DFT results

amorphous gallium zinc oxide with an atomic Ga:Zn ratio of 1:2, O atom (bonded to 1 Ga and 3 Zn; 3.15 Å from the defect) at interstitial H (charge -1; as a hydroxyl; nearest metals Zn at 2.5 Å, Zn at 2.7 Å, Zn at 2.8 Å, Ga at 2.9 Å and Ga at 3.0 Å) by HSE06 on r2SCAN geometries (remark: such values missed their lab check; a learned potential made the glass; it may ionize in a larger cell; metals trap two of the electrons, and in HSE06 such forms are almost never as stable as charge +1; the sign means little, as η is near 1) -> ¹⁷O quadrupolar coupling constant C_Q -1.80 MHz
gaseous B(iBu)3 by PBE0-D3(BJ) -> distance from the central B to the ligand C atom 1.576 Å, IAO atomic charge at the B center 0.35 e, atoms-in-molecules (AIM) charge of the central B atom 1.98 e
gas-phase dissociation Te(NMe2)⁺ → Te + NMe2⁺ by ωB97M-V//ωB97X-D3(BJ) (remark: not checked against measurements; spin-contaminated; a ground state's spin is unsure; the ion is taken intact, though it has a lower isomer) -> D(0 K) 3.14 eV
gas-phase reaction Ti(NMe2)3(OEt) → TiH(NMe2)3 + MeCHO by r2SCAN-D4//PBE0-D3(BJ) (remark: not checked against measurements) -> 298 K reaction enthalpy 230.7 kJ/mol
amorphous Si3N4 with 4.3 NH2 and 4.3 NH per nm², MoF6 adsorbed, 1.16 nm² cell by optB88-vdW//r2SCAN+rVV10 (remark: not checked against measurements; one patch of a glass that a learned potential made; the slab has a lower form) -> non-dissociative adsorption energy (negative if bound) -1.14 eV
the reaction NCCN* → CCN* + N* on Ru(10-15) by RPBE//rev-vdW-DF2 -> reaction barrier measured from the adsorbed reactant 0.91 eV
cubic GaAs, defect pair of a gallium vacancy and substitutional zirconium on the gallium site, in the lowest form on its migration path by DFT (PBEsol) (remark: a rival form or path lies close; the same calculation in r2SCAN missed its lab check) -> lowest eigenvalue of the elastic dipole tensor in charge state -2, with the Fermi level at the VBM (positive for lattice expansion) -9.3 eV, middle principal elastic dipole moment at charge -2, Fermi level at VBM (sign convention: positive expands the crystal) -5.7 eV, largest eigenvalue of the defect force-dipole tensor at charge -2, with the Fermi level at the valence band edge (positive when the defect expands the lattice) -5.2 eV
bare Rh(111), C atom (bonded to O, and to 3 Rh of the surface) of intact adsorbed CO, coverage 1.01 per nm² by RPBE ΔSCF on r2SCAN+rVV10 geometries -> BE(C 1s) relative to the Fermi edge with single-line experimental calibration 285.20 eV
Ga1 In1 O4 Zn1 (P2/m), substitutional lithium on the zinc site, Ga and Zn ordered in rows, charge 0, spin 1/2, about C1 symmetry, nucleus: O with 1 Ga at 1.91 Å, 1 Li at 2.03 Å and 1 Zn at 2.03 Å, with the most spin by HSE06 hybrid DFT -> ¹⁷O Fermi contact term -50.6 MHz, oxygen-17 anisotropic hyperfine constant b, defined by A∥ = a + 2b -127 MHz, C_Q(¹⁷O) -13.7 MHz, η 0.35, Voronoi spin population of the atom 0.842 electrons, PAW-sphere s spin population of the atom 0.012 electrons
organosilicate glass (SiCOH) with one methyl group to each Si (modelled as Si22C22O33H66), one Xe atom, at one cell's lowest site, centred 2.68 Å from the nearest atom of the undisturbed glass, closest contact Xe to H 3.07 Å by r2SCAN on r2SCAN+rVV10 geometries (remark: not checked against measurements; the glass is a bond-switching model) -> ΔE_sol (free gas → dissolved state, negative if exothermic) 0.01 eV
Ru2 Si1 (Pnma), free-standing wire, 0.43 nm across and running along [100],, 6 atoms per repeat, as Ru4Si2, 300 K, current along the wire by RPBE on rescaled r2SCAN geometries (remark: not checked against measurements) -> ballistic Landauer conductance 1.67 G₀, specific ballistic conductance G_b/A 0.857 ×10¹⁵ S/m², ballistic conductance per unit area relative to bulk 1.71, σ/σ_bulk (same constant τ) 3.32, percentage of ballistic conductance carried by majority-spin electrons 60 %
amorphous indium gallium oxide with an atomic In:Ga ratio of 1:1, O atom (neighbours Ga at 1.92 Å (which has 4 O), Ga at 1.97 Å (4 O), In at 2.26 Å (4 O); 2.54 Å from the defect) at an O vacancy (charge +1; the missing O was bonded to 3 In and 1 Ga; nearest metals In at 1.9 Å, In at 2.1 Å, Ga at 2.4 Å, In at 2.6 Å and In at 3.8 Å) by r2SCAN meta-GGA (remark: a learned potential made the glass; this form is never the stable one in HSE06) -> integrated s spin density within the atom's PAW sphere 0.006 electrons, l = 1 projected spin population in the atom's PAW augmentation sphere 0.053 electrons
V (Im-3m), ⟨100⟩-type edge dislocation, Burgers vector ⟨100⟩, line along ⟨011⟩, glide plane (011), dipole array with cores 19 Å apart by RPBE on PBEsol geometries (remark: not checked against measurements) -> line energy of the dislocation, sum of core energy and elastic strain energy 1.053 eV/Å
bare α-Al2O3(0001), C atom (bonded to 3 H and C; one of 4 alike) of intact adsorbed Zr(NEtMe)4, coverage 0.73 per nm² by HSE06 ΔSCF on r2SCAN+rVV10 geometries (remark: not checked against measurements) -> core-level C 1s binding-energy shift (relative to C bonded to 3 H and C in gaseous Zr(NEtMe)4) -0.17 eV
neutral complex [Ti(C6H5O)(OH)3(H2O)] in water, trigonal bipyramidal, singlet, ligand bound by 1 phenolic O; ligand, in any protonation state: phenolate by ωB97M-V/SMD//B3LYP-D4 with 12 explicit outer waters -> total IAO charge on the outer water molecules 0.11 e
gaseous MoF2(NH2), name: amidodifluoromolybdenum by B2GP-PLYP-D3(BJ)//ωB97X-D3(BJ) (remark: not checked against measurements) -> vertical ionisation energy (VIE) 8.79 eV, adiabatic IE 8.40 eV